Computed values

Formula & Symmetry & System & Theory & Remark & Result \\
\hline
monoclinic HfO2 & P21/c & Nb on Hf's site next to interstitial F, charge -1, spin 1/2, about C1 symmetry, nucleus: Nb with 7 O at 2.02 to 2.35 Å and 1 F at 2.50 Å, part of the defect and with the most spin & HSE06 & - & atomic spin population (Voronoi partitioning) 0.800 electrons; net s-electron spin within the atom's projector augmented-wave sphere 0.005 electrons; p-orbital spin population in the atom's PAW sphere 0.006 electrons; d-orbital spin population in the atom's PAW sphere 0.773 electrons \\
4H-SiC & P63mc & Be on Si's site next to S on C's site, 4H polytype, charge +1, spin 1/2, on the hexagonal site of Si and the quasi-cubic site of C, about C1 symmetry, nucleus: Si with 4 C at 1.87 to 1.89 Å, 1.87 Å from the atom with the most spin, the higher in isotropic coupling's size of 2 such & DD-PBE0 on HSE06 geometries & - & atomic spin population (Voronoi partitioning) 0.004 electrons \\
diamond cubic Si & Fd-3m & Au on Si's site next to interstitial vanadium (V, which isn't a vacancy), charge +1, spin 1/2, about C2v symmetry, nucleus: Si with 4 Si at 2.33 to 2.42 Å and 1 V at 2.47 Å, 2.47 Å from the atom with the most spin, mean of 2 alike & r2SCAN on HSE06 geometries & the ground state is unsure; may be spin-contaminated & atomic spin population (Voronoi partitioning) 0.028 electrons \\